First-principles data

We ran r2SCAN, harmonic on Li4Hf16Pd17Sn17 (space group I-4) (element: Sn) and found that its one-dimensional root-mean-square displacement of tin at 298 K from r2SCAN is 0.07 Å.